a free-standing (010) film of 4 cation layers cut from polar orthorhombic (Pca21) ZrO2, polar axis c, with 2 × (O replaced by 2 F) on each face per 27 Å² cell | r2SCAN+rVV10 (remark: not checked against measurements; it may have no barrier to the lower form; only metastable) | γ_surf (mean of both faces, relative to the crystal and free HF and H2O at 0 K): -0.99 J/m2 | total energy referenced to the monoclinic (P21/c) bulk crystal and isolated HF and H2O at T = 0 K: -378.7 meV per cation | formation energy of the F-substituted slab from the clean slab and HF with loss of H2O, per O replaced by 2 F (negative if favourable): -2.562 eV | ΔE above the lowest-energy configuration found for the same film: 135 meV per cation | absolute vacuum-level difference between the two surfaces: 1.77 eV | ionisation energy change ΔIE from the bare film (bulk band-edge reference, two-face average): 1.23 eV
slab model of the antipolar orthorhombic Pbca HfO2 (100) surface (free-standing, 8 cation layers), indices based on a 10.0 × 5.2 × 5.0 Å unit cell, bare surfaces | one-shot HSE06 on r2SCAN+rVV10 orbitals and geometries (remark: not checked against measurements) | γ_surf (mean of both faces): 1.96 J/m2 | energy with respect to the bulk monoclinic (P21/c) phase: 458.2 meV per cation | bulk energy difference ΔE, parent phase minus monoclinic (P21/c) phase: 56.9 meV per cation